First-principles data

Calculations on Hf2Nb3C2N3 in C2/m with DFT (r2SCAN) yield a cell parameter a of 10.60 angstrom, a lattice parameter b of 3.170 angstrom, a lattice constant c of 7.760 angstrom, a ρ of 10.22 g/cm^3, a mean nearest-neighbour (NN) spacing of 2.195 angstrom and an interaxial angle β in the conventional cell of 119.0 °.
Calculations on In substituting for Al in Ga5AlP2Sb4 in P3m1 (1 in 4) with DFT (r2SCAN) yield a cell parameter a of 4.202 angstrom, a lattice constant c of 20.58 angstrom, a ⟨d⟩ from the doped site to its 4 NNs of 2.743 angstrom and a ΔV/V (per-atom volumes) of 0.832 %.
Calculations on Mo_W (site 1 of 2) in W2Ru3Ir3 in P-6m2 (1/6 substitution) with DFT (r2SCAN) yield a cell parameter a of 5.477 angstrom, a lattice constant c of 4.373 angstrom, a ⟨d⟩ from the doped site to its 12 NNs of 2.720 angstrom and a ΔV/V (per-atom volumes) of -0.069 %.
Calculations on Al_Ga in Sc2Cu3Ga in R-3m (1/4 substitution) with DFT (r2SCAN) yield a cell parameter a of 5.092 angstrom, a lattice constant c of 12.26 angstrom, a ⟨d⟩ from the doped site to its 6 NNs of 2.505 angstrom and a ΔV/V (per-atom volumes) of 0.239 %.
Calculations on Mg4Au3Ga in P4/mmm with DFT (r2SCAN) yield a cell parameter a of 3.258 angstrom and a lattice constant c of 13.43 angstrom.
With DFT-PBEsol, we obtain for In2Al3PAs4 in P1 a cell parameter a of 4.089 angstrom, a lattice parameter b of 5.784 angstrom and a lattice constant c of 10.83 angstrom.
With DFT (r2SCAN), we obtain for Sn_Al in Ni4Al in C2/m (1/6 substitution) a cell parameter a of 7.860 angstrom, a lattice parameter b of 3.584 angstrom, a lattice constant c of 5.557 angstrom, a ⟨d⟩ from the doped site to its 12 NNs of 2.567 angstrom and a ΔV/V (per-atom volumes) of 2.013 %.
With DFT (r2SCAN), we obtain for Si_N (site 2 of 6) in In2GaAl3N6 in Pm (16.7% Si doping) a cell parameter a of 4.772 angstrom, a lattice parameter b of 3.191 angstrom, a lattice constant c of 10.64 angstrom, a ⟨d⟩ from the doped site to its 4 NNs of 2.555 angstrom and a ΔV/V (per-atom volumes) of 11.31 %.